1. BeCuGaSe3 (Cm, No. 8): PBEsol shear modulus (Hill average) 35.47 GPa, Young's modulus (Hill average) 91.71 GPa, Poisson's ratio (Hill average) 0.293, longitudinal speed of sound in a polycrystal 4.806 km/s, transverse speed of sound in a polycrystal 2.601 km/s
2. YS2 (P-1, No. 2): SevenNet-0+D3(BJ) (machine-learned potential) shear modulus (Hill average) 19.79 GPa, Young's modulus (Hill average) 54.34 GPa, Poisson's ratio (Hill average) 0.373, longitudinal speed of sound in a polycrystal 5.107 km/s, transverse speed of sound in a polycrystal 2.299 km/s, elastic Debye temperature 272.9 K
3. Sc2Pd4ZnIn (R-3m): PET-OMAD-S (machine-learned potential) shear modulus (Hill average) 27.41 GPa, Young's modulus (Hill average) 76.74 GPa, elastic constant C11 194.3 GPa, elastic constant C12 104.4 GPa, elastic constant C13 85.21 GPa, elastic constant C33 211.0 GPa
4. ZrTiTe3 (P2_1/m, No. 11): PET-MAD-S 1.6 (machine-learned potential) shear modulus (Hill average) 25.28 GPa, Young's modulus (Hill average) 62.96 GPa, Poisson's ratio (Hill average) 0.245, longitudinal speed of sound in a polycrystal 3.429 km/s, transverse speed of sound in a polycrystal 1.993 km/s, elastic Debye temperature 218.8 K
5. Y8C3N (R-3m, No. 166): PET-MAD-S 1.6 (machine-learned potential) shear modulus (Hill average) 26.17 GPa, Young's modulus (Hill average) 67.30 GPa, elastic constant C11 137.4 GPa, elastic constant C12 39.72 GPa, elastic constant C13 17.87 GPa, elastic constant C33 74.08 GPa
6. Pt4Zn2InGa (Amm2): PET-OMAD-S (machine-learned potential) shear modulus (Hill average) 50.88 GPa, Young's modulus (Hill average) 139.3 GPa, highest zone-centre vibration of the computed cell 221.4 cm⁻¹, Poisson's ratio (Hill average) 0.369, longitudinal speed of sound in a polycrystal 4.017 km/s, transverse speed of sound in a polycrystal 1.830 km/s
7. Ni4Cu3 (I4/mmm, No. 139): EAM (force field) shear modulus (Hill average) 66.66 GPa, Young's modulus (Hill average) 176.3 GPa, elastic constant C11 276.1 GPa, elastic constant C12 78.53 GPa, elastic constant C13 142.3 GPa, elastic constant C33 212.4 GPa
8. La3Y2GaSe4 (Cm, No. 8): PET-OMAD-S (machine-learned potential) shear modulus (Hill average) 24.19 GPa, Young's modulus (Hill average) 64.31 GPa, highest zone-centre vibration of the computed cell 177.7 cm⁻¹, energy of mixing from La5GaSe4 and Y5GaSe4 in the I4/m structure 18.21 meV/atom, Poisson's ratio (Hill average) 0.329, longitudinal speed of sound in a polycrystal 3.919 km/s
9. Al8N2P4SbAs (Fmm2, No. 42): PET-OMAD-S (machine-learned potential) shear modulus (Hill average) 38.43 GPa, Young's modulus (Hill average) 100.9 GPa, highest zone-centre vibration of the computed cell 485.0 cm⁻¹, energy of mixing from Al4NP2Sb and Al4NP2As in the Pmm2 structure 8.140 meV/atom, Poisson's ratio (Hill average) 0.312, Vickers hardness (empirical estimate) 5.803 GPa
10. MgFeAlO4 (Imma, No. 74): rigid-ion Morse (force field) (remark: not the ground state) shear modulus (Hill average) 67.61 GPa, Young's modulus (Hill average) 182.8 GPa, Poisson's ratio (Hill average) 0.352, longitudinal speed of sound in a polycrystal 8.352 km/s, transverse speed of sound in a polycrystal 3.996 km/s, elastic Debye temperature 629.7 K; vs experiment: MgFeAlO4 (spinel, Fd-3m): Debye temperature = 500 K
11. Pd4Cd5 (I4/mmm, No. 139): MACE-MPA-0 (machine-learned potential) shear modulus (Hill average) 27.48 GPa, Young's modulus (Hill average) 74.57 GPa, elastic constant C11 110.6 GPa, elastic constant C12 62.94 GPa, elastic constant C13 82.48 GPa, elastic constant C33 110.4 GPa
12. Ba2AuCu (Fm-3m, No. 225): PET-OMAD-S (machine-learned potential) shear modulus (Hill average) 12.54 GPa, Young's modulus (Hill average) 33.32 GPa, elastic constant C11 51.67 GPa, elastic constant C12 22.83 GPa, elastic constant C44 11.42 GPa, Poisson's ratio (Hill average) 0.329